DFT results

We ran r²SCAN+rVV10 on K₂AgPS₄ in No. 2 and found that its average Bader volume per K atom is 21.6 Å^3, its average Bader volume per Ag atom is 21.6 Å^3, its average Bader volume per P atom is 10.4 Å^3 and its average Bader volume per S atom is 31.0 Å^3.

We ran r2SCAN on V₅Fe₄Ru in No. 123 and found that its average Bader volume per V atom is 10.4 Å^3, its average Bader volume per Fe atom is 14.4 Å^3 and its average Bader volume per Ru atom is 17.7 Å^3.

We ran r2SCAN on K₄PaTa₃O₁₂ in No. 229 and found that its average Bader volume per K atom is 16.3 Å^3, its average Bader volume per Pa atom is 14.8 Å^3, its average Bader volume per Ta atom is 9.2 Å^3 and its average Bader volume per O atom is 13.8 Å^3.

We ran r2SCAN on TiCoNiIn in No. 216 and found that its average Bader volume per Ti atom is 10.2 Å^3, its average Bader volume per Co atom is 14.6 Å^3, its average Bader volume per Ni atom is 15.0 Å^3 and its average Bader volume per In atom is 16.7 Å^3.

When CuPtF₆ in No. 9 is calculated with r²SCAN+U, the average Bader volume per Cu atom is 8.7 Å^3, the average Bader volume per Pt atom is 12.0 Å^3 and the average Bader volume per F atom is 12.5 Å^3.

When La₃AgN₃ in No. 123 is calculated with r2SCAN, the average Bader volume per Ag atom is 23.6 Å^3, the average Bader volume per La atom is 20.3 Å^3 and the average Bader volume per N atom is 15.2 Å^3.

We ran r2SCAN on Ba3ZnSi3 in Imm2 and found that its average Bader volume per Ba atom is 30.3 Å^3, its average Bader volume per Zn atom is 20.9 Å^3 and its average Bader volume per Si atom is 32.0 Å^3.

When Hf₂TiFe₂Pd₂As₄ in No. 6 is calculated with r2SCAN, the average Bader volume per Hf atom is 13.6 Å^3, the average Bader volume per Ti atom is 10.7 Å^3, the average Bader volume per Fe atom is 12.5 Å^3, the average Bader volume per Pd atom is 18.3 Å^3 and the average Bader volume per As atom is 21.3 Å^3.

When IrTe₂ in No. 164 is calculated with r²SCAN+rVV10, the average Bader volume per Ir atom is 20.3 Å^3 and the average Bader volume per Te atom is 26.4 Å^3.

We ran r2SCAN on SrPdSn₂ in No. 63 and found that its average Bader volume per Sr atom is 20.5 Å^3, its average Bader volume per Pd atom is 24.8 Å^3 and its average Bader volume per Sn atom is 30.0 Å^3.

We ran r2SCAN on GaPO₄ in No. 4 and found that its average Bader volume per Ga atom is 8.7 Å^3, its average Bader volume per P atom is 2.7 Å^3 and its average Bader volume per O atom is 18.2 Å^3.

When FrZnVF₆ in No. 74 is calculated with r²SCAN+U, the average Bader volume per Fr atom is 41.1 Å^3, the average Bader volume per Zn atom is 8.5 Å^3, the average Bader volume per V atom is 7.7 Å^3 and the average Bader volume per F atom is 14.4 Å^3.

We ran r2SCAN on Sc₂RhGe₃ in No. 8 and found that its average Bader volume per Sc atom is 11.6 Å^3, its average Bader volume per Rh atom is 21.5 Å^3 and its average Bader volume per Ge atom is 20.2 Å^3.

We ran r2SCAN on MgRhPt₂ in No. 123 and found that its average Bader volume per Mg atom is 4.9 Å^3, its average Bader volume per Rh atom is 16.5 Å^3 and its average Bader volume per Pt atom is 19.0 Å^3.

When Ba₂Rh₃PdSb₄ in No. 115 is calculated with r2SCAN, the average Bader volume per Ba atom is 25.0 Å^3, the average Bader volume per Rh atom is 22.1 Å^3, the average Bader volume per Pd atom is 21.2 Å^3 and the average Bader volume per Sb atom is 24.4 Å^3.

When Pt₂Te₃ in No. 167 is calculated with r²SCAN+rVV10, the average Bader volume per Pt atom is 21.6 Å^3 and the average Bader volume per Te atom is 26.8 Å^3.

We ran r2SCAN on Sc3PdGa2AlGe2 in Amm2 and found that its average Bader volume per Sc atom is 11.7 Å^3, its average Bader volume per Pd atom is 24.5 Å^3, its average Bader volume per Ga atom is 17.7 Å^3, its average Bader volume per Al atom is 9.2 Å^3 and its average Bader volume per Ge atom is 26.2 Å^3.

When Y6SbAs2Se3 in C2/m is calculated with r²SCAN+rVV10, the average Bader volume per Y atom is 16.0 Å^3, the average Bader volume per Sb atom is 38.4 Å^3, the average Bader volume per As atom is 33.4 Å^3 and the average Bader volume per Se atom is 32.7 Å^3.

We ran r2SCAN on CaO2 in C2/c and found that its average Bader volume per Ca atom is 11.4 Å^3 and its average Bader volume per O atom is 13.3 Å^3.

We ran r²SCAN+U on MgZn₂V₃O₈ in No. 12 and found that its average Bader volume per Mg atom is 4.4 Å^3, its average Bader volume per Zn atom is 10.6 Å^3, its average Bader volume per V atom is 7.4 Å^3 and its average Bader volume per O atom is 12.4 Å^3.

We ran r²SCAN+rVV10 on C₆H₁₈CoHgN₄Sb₂Se₅ in No. 2 and found that its average Bader volume per Se atom is 34.8 Å^3.

We ran r2SCAN on ScFeOs in No. 74 and found that its average Bader volume per Sc atom is 10.7 Å^3, its average Bader volume per Fe atom is 14.0 Å^3 and its average Bader volume per Os atom is 22.4 Å^3.

We ran r2SCAN on CdPt₃O₆ in No. 65 and found that its average Bader volume per Cd atom is 13.6 Å^3, its average Bader volume per Pt atom is 14.4 Å^3 and its average Bader volume per O atom is 10.1 Å^3.

When Ba₈PdPtAu₂ in No. 10 is calculated with r2SCAN, the average Bader volume per Ba atom is 43.6 Å^3, the average Bader volume per Pd atom is 50.0 Å^3, the average Bader volume per Pt atom is 50.2 Å^3 and the average Bader volume per Au atom is 56.0 Å^3.